Simulation summary

[r2SCAN shifted to the HSE06 gap] RbPbScF6 (Imma): refractive index at 589 nm (along a) = 1.56, refractive index at 589 nm (along b) = 1.60, refractive index at 589 nm (along c) = 1.58
[r2SCAN shifted to the HSE06 gap] CuTaF6 (I4/m): refractive index at 589 nm (across c) = 1.87, refractive index at 589 nm (along c) = 1.72